DFT results

crystal  system  functional  remark  result
polar Pca2₁ phase of Hf0.5Zr0.5O2 with 3.12 cat.% Ba and 6.25 cat.% Ta  0 GPa, one Zr15Hf14Ta2BaO64 quasirandom supercell, spatially uniform +P to −P switching, cross-plane oxygen motion through Pbcm  LDA  not checked against measurements  transition-state energy for polarization switching, relative to the initial polar state 128.7 meV per formula unit; total energy change on polarization reversal with the dopant configuration frozen -0.8 meV per formula unit; spontaneous polarization P_s (half the switched charge along c) 65.9 μC/cm²
polar orthorhombic (Pca21) ZrO2 with Nd on 6.25% of the cation sites and compensating vacancies on 1.56% of the O sites  (111) film with ε_xx = ε_yy = +2% in the film plane, one Zr30Nd2O63 SQS supercell, all polar units switched together via the tetragonal phase  PBEsol  not checked against measurements; probably an upper bound; the tetragonal structure is distorted  transition-state energy for polarization switching, relative to the initial polar state 26.0 meV per formula unit
polar orthorhombic (Pca21) ZrO2 with Er on 6.25% of the cation sites and compensating vacancies on 1.56% of the O sites  (001) film at -2% biaxial strain, one quasi-random Zr30Er2O63 cell, uniform polarization reversal with oxygen crossing the cation planes, through Pbcm  r2SCAN  not checked against measurements  transition-state energy for polarization switching, relative to the initial polar state 131.3 meV per formula unit; total energy change on polarization reversal with the dopant configuration frozen 1.9 meV per formula unit; spontaneous polarization P_s (half the switched charge along c) 66.2 μC/cm²
polar orthorhombic (Pca21) HfO2 with Y on 6.25% of the cation sites and compensating vacancies on 1.56% of the O sites  (111) film at -2% biaxial strain, one quasi-random Hf30Y2O63 cell, lowest unconstrained path found for polarization reversal in 32 formula units  LDA  not checked against measurements  transition-state energy for polarization switching, relative to the initial polar state 35.6 meV per formula unit
polar orthorhombic (Pca21) Hf0.5Zr0.5O2 with Sc on 12.5% of the cation sites and compensating vacancies on 3.12% of the O sites  (111) film, 0% biaxial strain, Hf14Zr14Sc4O62 SQS cell, homogeneous polarization switching with polar and spacer layers interchanged  PBEsol  not checked against measurements  transition-state energy for polarization switching, relative to the initial polar state 37.5 meV per formula unit; total energy change on polarization reversal with the dopant configuration frozen 28.5 meV per formula unit; spontaneous polarization P_s (half the switched charge along c) 41.2 μC/cm²
wurtzite-type AlN with calcium substituted on 16.7% and titanium on 16.7% of the cation sites  (0001) film, biaxial strain ε = +2%, one Al32Ca8Ti8N48 quasirandom cell, lowest-lying unconstrained +P to −P path found, 48 f.u.  LDA  not checked against measurements  transition-state energy for polarization switching, relative to the initial polar state 41.4 meV per formula unit
polar orthorhombic (Pca21) HfO2 with Sc on 6.25% of the cation sites and compensating vacancies on 1.56% of the O sites  (001) film with ε_xx = ε_yy = -2% in the film plane, one Hf30Sc2O63 SQS supercell, all polar units switched together via the tetragonal phase  r2SCAN  not checked against measurements  transition-state energy for polarization switching, relative to the initial polar state 68.4 meV per formula unit; total energy change on polarization reversal with the dopant configuration frozen 6.5 meV per formula unit; spontaneous polarization P_s (half the switched charge along c) 54.7 μC/cm²
polar Pca2₁ phase of HfO2 with 6.25 cat.% Sc and 3.12 cat.% W  zero stress, single Hf29Sc2WO64 SQS, homogeneous polarization switching via the tetragonal phase  r²SCAN+rVV10  not checked against measurements  transition-state energy for polarization switching, relative to the initial polar state 75.2 meV per formula unit; total energy change on polarization reversal with the dopant configuration frozen -2.3 meV per formula unit; spontaneous polarization P_s (half the switched charge along c) 53.9 μC/cm²
polar Pca2₁ phase of Hf0.5Zr0.5O2 with 6.25 cat.% Ba and 12.5 cat.% Ta  0 GPa, one Hf13Zr13Ta4Ba2O64 quasirandom supercell, spatially uniform +P to −P switching, cross-plane oxygen motion through Pbcm  HSE06 on r²SCAN+rVV10 geometries  not checked against measurements  transition-state energy for polarization switching, relative to the initial polar state 108.5 meV per formula unit
polar orthorhombic (Pca21) Hf0.5Zr0.5O2 with Ba on 3.12% of the cation sites and compensating vacancies on 1.56% of the O sites  film orientation (111), biaxial strain -1%, one Zr16Hf15BaO63 SQS, switching path: uniform, via Pbcm, oxygen through the cation planes  PBEsol  not checked against measurements  transition-state energy for polarization switching, relative to the initial polar state 138.1 meV per formula unit; total energy change on polarization reversal with the dopant configuration frozen -1.5 meV per formula unit; spontaneous polarization P_s (half the switched charge along c) 62.9 μC/cm²
polar orthorhombic (Pca21) Hf0.5Zr0.5O2 with Gd on 12.5% of the cation sites and compensating vacancies on 3.12% of the O sites  (111) film at 0% biaxial strain, one quasi-random Hf14Zr14Gd4O62 cell, lowest unconstrained path found for polarization reversal in 32 formula units  r2SCAN  not checked against measurements  transition-state energy for polarization switching, relative to the initial polar state 61.1 meV per formula unit
substoichiometric polar Pca2_1 Hf0.5Zr0.5O2 with uncompensated oxygen vacancies occupying 1.56% of the O sublattice  (111) film with ε_xx = ε_yy = +2% in the film plane, one Hf16Zr16O63 SQS supercell, all polar units switched together via the tetragonal phase  r²SCAN+rVV10  not checked against measurements  transition-state energy for polarization switching, relative to the initial polar state 46.1 meV per formula unit; total energy change on polarization reversal with the dopant configuration frozen -4.2 meV per formula unit; spontaneous polarization P_s (half the switched charge along c) 49.1 μC/cm²; out-of-plane spontaneous polarization 28.0 μC/cm²